Computed values

According to HISS + one-dimensional multiphonon theory with HSE06 coupling, a Fe-on-In substitution in bixbyite indium oxide (at the In site with 6 O neighbors (average distance 2.18 Å), spin moment 3 μB in the +2 charge state and 4 μB in the +1 charge state, with the +1 charge state in a metastable structure) (remark: a lower electronic state was found; the host also self-traps holes; the repulsion is overstated; such values missed their lab check badly, and real capture can be far faster) has a direct multiphonon hole capture cross-section at room temperature, charge state +1 of 2.8e-21 cm².

At the r²SCAN + one-dimensional multiphonon theory with HSE06 coupling level, a vacancy of Ga next to a vacancy of O in InGaZnO4 (P2/m) (with its cations ordered, on the O site with 2 Ga + 2 Zn neighbours at a mean 1.99 Å, net spin 2 μB at charge +1 and 1 μB at charge 0) (remark: one charge is never the lowest (negative U); near or past the s-wave limit, so it only shows fast capture; such values missed their lab check badly, and real capture can be far faster) shows a direct multiphonon hole capture cross-section at room temperature, charge state 0 of 6.8e-16 cm².